Relaxed structures from a DFT study of the reaction Al(CH3)2* + H* → AlCH3* + CH4(g) (elimination from an adsorbed fragment; the group's CH3 leaves with the other site's H) at two bonded surface atoms (Al-H and N-Al(CH3)2) on otherwise clean AlN(10-10)

They can include metastable forms, forms that only their symmetry keeps from distorting, and reference structures, such as a clean host or a free molecule. Many lattices were held, and may come from another functional. Learned potentials proposed many of the starting structures, and made any amorphous part.

A slab (49 Al, 2 C, 23 H and 48 N atoms), relaxed in r2SCAN+rVV10 with the first 48 atoms held:
122
Lattice="12.4152 0 0 0 9.9456 0 0 0 25" pbc="T T F"
H 0 4.48 6
H 3.104 4.48 6
H 6.208 4.48 6
H 9.311 4.48 6
H 0 9.453 6
H 3.104 9.453 6
H 6.208 9.453 6
H 9.311 9.453 6
H 0 2.213 6.542
H 3.104 2.213 6.542
H 6.208 2.213 6.542
H 9.311 2.213 6.542
H 0 7.186 6.542
H 3.104 7.186 6.542
H 6.208 7.186 6.542
H 9.311 7.186 6.542
Al 0 0 7.501
Al 3.104 0 7.501
Al 6.208 0 7.501
Al 9.311 0 7.501
N 0 1.898 7.501
N 3.104 1.898 7.501
N 6.208 1.898 7.501
N 9.311 1.898 7.501
Al 0 4.973 7.501
Al 3.104 4.973 7.501
Al 6.208 4.973 7.501
Al 9.311 4.973 7.501
N 0 6.871 7.501
N 3.104 6.871 7.501
N 6.208 6.871 7.501
N 9.311 6.871 7.501
Al 1.552 2.486 8.397
Al 4.656 2.486 8.397
Al 7.76 2.486 8.397
Al 10.863 2.486 8.397
N 1.552 4.385 8.397
N 4.656 4.385 8.397
N 7.76 4.385 8.397
N 10.863 4.385 8.397
Al 1.552 7.459 8.397
Al 4.656 7.459 8.397
Al 7.76 7.459 8.397
Al 10.863 7.459 8.397
N 1.552 9.357 8.397
N 4.656 9.357 8.397
N 7.76 9.357 8.397
N 10.863 9.357 8.397
N 1.566 1.884 10.194
N 4.659 1.879 10.174
N 7.769 1.87 10.16
N 10.86 1.882 10.182
Al 1.551 4.928 10.211
Al 4.64 4.938 10.169
Al 7.774 4.937 10.168
Al 10.849 4.924 10.22
N 1.551 6.843 10.182
N 4.649 6.847 10.173
N 7.759 6.844 10.171
N 10.859 6.836 10.182
Al 1.553 9.916 10.199
Al 4.652 9.924 10.189
Al 7.769 9.916 10.188
Al 10.863 9.914 10.196
N 6.209 4.343 10.997
Al 3.1 7.463 11.045
Al 6.207 7.489 11.005
Al 6.228 2.444 11.064
Al 0 2.475 11.057
Al 3.132 2.475 11.081
Al 9.291 2.472 11.073
N 3.121 4.366 11.115
N 9.274 4.365 11.135
N 12.41 4.361 11.108
Al 9.309 7.441 11.051
Al 12.411 7.449 11.051
N 0.001 9.337 11.086
N 3.106 9.35 11.093
N 9.315 9.326 11.08
N 6.207 9.352 11.061
Al 6.213 4.957 12.715
N 6.241 1.862 12.843
N 6.208 6.834 12.817
N 0.01 1.856 12.896
N 3.149 1.885 12.937
N 9.31 1.867 12.862
N 3.111 6.823 12.883
N 9.286 6.782 12.898
N 12.409 6.814 12.889
Al 6.214 9.928 12.927
Al 9.317 9.913 12.943
Al 3.125 4.928 12.97
Al 9.235 4.877 13.029
Al 12.398 4.914 12.986
Al 0 9.894 12.96
Al 3.113 9.917 12.97
Al 1.566 2.595 13.539
Al 10.85 2.575 13.533
Al 10.845 7.547 13.524
Al 1.551 7.563 13.522
Al 4.666 7.587 13.486
Al 7.75 7.581 13.487
Al 4.739 2.514 13.698
N 1.569 4.351 13.744
N 4.758 4.401 13.727
N 1.558 9.314 13.719
N 4.672 9.327 13.714
N 7.759 9.315 13.678
N 10.859 9.299 13.711
Al 7.781 2.39 13.849
N 7.57 4.321 13.834
N 10.827 4.331 13.757
Al 6.092 4.25 15.124
H 5.388 2.6 15.327
C 7.977 1.891 15.76
H 9.014 1.561 15.932
H 7.348 1.036 16.025
H 7.799 2.676 16.509
H 6.199 6.373 16.544
C 6.088 5.3 16.755
H 5.157 5.183 17.317
H 6.912 5.03 17.421

A slab (49 Al, 2 C, 23 H and 48 N atoms), relaxed in r2SCAN+rVV10 with the first 48 atoms held:
122
Lattice="12.4152 0 0 0 9.9456 0 0 0 25" pbc="T T F"
H 0 4.48 6
H 3.104 4.48 6
H 6.208 4.48 6
H 9.311 4.48 6
H 0 9.453 6
H 3.104 9.453 6
H 6.208 9.453 6
H 9.311 9.453 6
H 0 2.213 6.542
H 3.104 2.213 6.542
H 6.208 2.213 6.542
H 9.311 2.213 6.542
H 0 7.186 6.542
H 3.104 7.186 6.542
H 6.208 7.186 6.542
H 9.311 7.186 6.542
Al 0 0 7.501
Al 3.104 0 7.501
Al 6.208 0 7.501
Al 9.311 0 7.501
N 0 1.898 7.501
N 3.104 1.898 7.501
N 6.208 1.898 7.501
N 9.311 1.898 7.501
Al 0 4.973 7.501
Al 3.104 4.973 7.501
Al 6.208 4.973 7.501
Al 9.311 4.973 7.501
N 0 6.871 7.501
N 3.104 6.871 7.501
N 6.208 6.871 7.501
N 9.311 6.871 7.501
Al 1.552 2.486 8.397
Al 4.656 2.486 8.397
Al 7.76 2.486 8.397
Al 10.863 2.486 8.397
N 1.552 4.385 8.397
N 4.656 4.385 8.397
N 7.76 4.385 8.397
N 10.863 4.385 8.397
Al 1.552 7.459 8.397
Al 4.656 7.459 8.397
Al 7.76 7.459 8.397
Al 10.863 7.459 8.397
N 1.552 9.357 8.397
N 4.656 9.357 8.397
N 7.76 9.357 8.397
N 10.863 9.357 8.397
N 1.559 1.885 10.201
N 4.644 1.871 10.155
N 7.776 1.873 10.158
N 10.853 1.883 10.197
Al 1.558 4.924 10.214
Al 4.637 4.939 10.171
Al 7.778 4.938 10.17
Al 10.857 4.924 10.215
N 1.556 6.84 10.183
N 4.648 6.844 10.172
N 7.766 6.843 10.17
N 10.86 6.841 10.183
Al 1.553 9.917 10.2
Al 4.65 9.915 10.188
Al 7.766 9.918 10.186
Al 10.862 9.917 10.199
Al 6.209 2.457 11.001
N 6.207 4.353 11.003
Al 0.001 7.448 11.049
Al 6.208 7.47 11.005
Al 9.31 7.454 11.05
N 6.208 9.329 11.049
Al 3.132 2.471 11.089
Al 9.291 2.471 11.102
Al 12.407 2.477 11.078
N 0.001 4.362 11.105
N 3.129 4.362 11.126
N 9.286 4.361 11.12
Al 3.103 7.454 11.052
N 0 9.338 11.087
N 3.104 9.342 11.095
N 9.31 9.342 11.092
N 6.207 1.82 12.728
Al 6.208 4.958 12.741
N 6.207 6.832 12.824
N 3.158 1.878 12.944
N 12.404 1.859 12.918
N 0.004 6.816 12.884
N 3.12 6.806 12.897
N 9.289 6.806 12.889
Al 6.208 9.903 12.901
N 9.267 1.88 12.954
Al 3.146 4.901 12.998
Al 9.273 4.901 12.988
Al 12.41 4.913 12.977
Al -0.001 9.895 12.956
Al 3.111 9.915 12.97
Al 9.302 9.915 12.961
Al 1.568 2.582 13.542
Al 10.855 7.546 13.516
Al 1.559 7.559 13.521
Al 4.668 7.581 13.503
Al 7.747 7.581 13.503
Al 10.842 2.576 13.643
Al 4.785 2.466 13.72
Al 7.634 2.464 13.712
N 10.84 4.355 13.741
N 1.556 9.311 13.723
N 4.671 9.323 13.706
N 7.746 9.325 13.709
N 10.856 9.299 13.715
N 1.572 4.339 13.75
N 4.783 4.346 13.772
N 7.636 4.344 13.764
Al 6.217 4.139 15.174
H 10.859 1.05 15.251
H 10.987 2.868 15.766
C 10.76 1.824 16.036
H 6.252 6.549 16.088
H 9.738 1.786 16.416
C 6.253 5.545 16.545
H 11.473 1.541 16.81
H 5.392 5.516 17.22
H 7.153 5.493 17.168

A slab (49 Al, 1 C, 19 H and 48 N atoms), relaxed in r2SCAN+rVV10 with the first 48 atoms held:
117
Lattice="12.4152 0 0 0 9.9456 0 0 0 25" pbc="T T F"
H 0 4.48 6
H 3.104 4.48 6
H 6.208 4.48 6
H 9.311 4.48 6
H 0 9.453 6
H 3.104 9.453 6
H 6.208 9.453 6
H 9.311 9.453 6
H 0 2.213 6.542
H 3.104 2.213 6.542
H 6.208 2.213 6.542
H 9.311 2.213 6.542
H 0 7.186 6.542
H 3.104 7.186 6.542
H 6.208 7.186 6.542
H 9.311 7.186 6.542
Al 0 0 7.501
Al 3.104 0 7.501
Al 6.208 0 7.501
Al 9.311 0 7.501
N 0 1.898 7.501
N 3.104 1.898 7.501
N 6.208 1.898 7.501
N 9.311 1.898 7.501
Al 0 4.973 7.501
Al 3.104 4.973 7.501
Al 6.208 4.973 7.501
Al 9.311 4.973 7.501
N 0 6.871 7.501
N 3.104 6.871 7.501
N 6.208 6.871 7.501
N 9.311 6.871 7.501
Al 1.552 2.486 8.397
Al 4.656 2.486 8.397
Al 7.76 2.486 8.397
Al 10.863 2.486 8.397
N 1.552 4.385 8.397
N 4.656 4.385 8.397
N 7.76 4.385 8.397
N 10.863 4.385 8.397
Al 1.552 7.459 8.397
Al 4.656 7.459 8.397
Al 7.76 7.459 8.397
Al 10.863 7.459 8.397
N 1.552 9.357 8.397
N 4.656 9.357 8.397
N 7.76 9.357 8.397
N 10.863 9.357 8.397
N 1.563 1.883 10.198
N 4.644 1.871 10.155
N 7.772 1.871 10.155
N 10.853 1.883 10.198
Al 1.559 4.926 10.215
Al 4.638 4.939 10.171
Al 7.777 4.94 10.171
Al 10.857 4.926 10.215
N 1.555 6.841 10.185
N 4.648 6.843 10.172
N 7.767 6.843 10.172
N 10.86 6.841 10.185
Al 1.553 9.915 10.201
Al 4.65 9.915 10.188
Al 7.765 9.915 10.188
Al 10.862 9.915 10.201
Al 6.208 2.457 11.003
N 6.208 4.352 11.002
Al 6.207 7.47 11.006
N 6.208 9.329 11.047
Al 0 2.478 11.065
Al 3.134 2.471 11.09
Al 9.282 2.471 11.09
N 0 4.363 11.108
N 3.128 4.361 11.124
N 9.287 4.362 11.123
Al 0 7.449 11.053
Al 3.104 7.455 11.054
Al 9.311 7.454 11.054
N 0 9.337 11.089
N 3.105 9.342 11.094
N 9.311 9.342 11.094
N 6.208 1.819 12.727
Al 6.208 4.957 12.74
N 6.208 6.831 12.825
N 0 1.856 12.906
N 3.159 1.877 12.943
N 9.257 1.877 12.943
N 0 6.816 12.893
N 3.121 6.805 12.897
N 9.295 6.805 12.897
Al 6.208 9.901 12.899
Al 0 4.914 12.986
Al 3.148 4.901 12.996
Al 9.268 4.901 12.995
Al 0 9.895 12.963
Al 3.113 9.914 12.97
Al 9.303 9.914 12.969
Al 1.573 2.583 13.548
Al 10.843 2.583 13.548
Al 1.56 7.558 13.526
Al 4.669 7.579 13.507
Al 7.747 7.579 13.507
Al 10.855 7.558 13.526
Al 4.788 2.465 13.723
Al 7.629 2.464 13.721
N 1.576 4.34 13.748
N 10.84 4.34 13.748
N 1.558 9.31 13.719
N 4.672 9.322 13.706
N 7.744 9.322 13.706
N 10.857 9.31 13.719
N 4.782 4.346 13.767
N 7.635 4.345 13.763
Al 6.211 4.141 15.177
H 6.216 6.554 16.078
C 6.232 5.552 16.54
H 5.371 5.514 17.215
H 7.132 5.517 17.162
